Computed values

| formula | space group | functional | result | expt. |
|---|---|---|---|---|
| D019 MoCo3 | P63/mmc | r²SCAN | density 9.82 g/cm³; energy above competing phases 102 meV/atom; cohesive energy 4.85 eV/atom; states at Fermi level 0.69 per eV per atom | - |
| Fe2MgO4 | #63 | r²SCAN+rVV10 | density 4.95 g/cm³; energy above competing phases 107 meV/atom; cohesive energy 5.31 eV/atom | Fe2MgO4 (spinel, Fd-3m): density 4.53 g/cm³ (X-ray density) |